Computed values

When Ti-site Fe (6-fold site) in AlN3Ti4 MAX phase (dopant: Fe, 12.5%) is calculated with r²SCAN, the net spin moment of the cell is 4.014 μB and the largest spin moment on one atom is 3.527 μB. When Al2HgO6Sn (R-3, #148) is calculated with r²SCAN, the density is 6.172 g/cm³, the mean distance to the nearest neighbour is 1.960 Å, the lattice constant a is 5.098 Å, the lattice constant c is 16.83 Å and the mean distance from Al to its 3 nearest neighbours is 1.890 Å. We ran SCAN+rVV10 on SSbSc2 (Pnma, #62) and found that its density of states within about 0.4 eV of the Fermi level is 0.430 states/eV per atom. We ran r²SCAN on Sr-site Ca (site 2 of 2) in CoFe2O9Sr3 (P-3m1, #164) (1 out of 9) and found that its lattice constant a is 5.377 Å, its lattice constant c is 6.585 Å, its mean distance from the doped site to its 12 nearest neighbours is 2.659 Å and its change in volume per atom is -0.625 %. We ran PBEsol on a (100) film of Bi3La (~9 Å slab cut parallel to {110} of the tetragonal parent structure, with Sb occupying the outermost Bi sites) and found that its mean distance to the nearest neighbour is 3.238 Å, its height between the outermost atoms is 7.294 Å and its distance from a replaced site to the nearest atom of the rest of the film is 3.366 Å. We ran r2SCAN+SOC on the (010) surface of YWN3 (C2/m) (7.1 Å film) and found that its ionization potential is 4.82 eV. We ran PBEsol on a (11-20) slab of Cu2GeSnY2 (P3m1, #156) (6.5 Å slab) and found that its surface energy is 1.50 J/m². When a (110) slab of Mg2SSe (I-42d, #122) (6.1 Å slab) is calculated with PBEsol+D3, the electron affinity is 2.98 eV. When a neutral missing Ta atom (17-fold site) in NSi3Ta5 (P63/mcm, #193) (36-atom supercell, referenced to the pure elements) is calculated with PET-OMAD-S (machine-learned potential), the defect formation energy is 2.14 eV. We ran PBEsol+DMFT on Cd-site Mn (site 2 of 6) in Cd8S7Se (Pmm2, #25) (1 out of 16) and found that its largest lasting moment of a d shell in the paramagnet is 4.789 μB and its largest instantaneous moment of a d shell is 4.811 μB. When Bi2Ge2Se5 (P-3m1, #164) is calculated with LDA, the bulk modulus is 53 GPa. We ran HSE06+D3 on In2S3 (Cm, #8) and found that its mean spacing of the layers is 9.147 Å.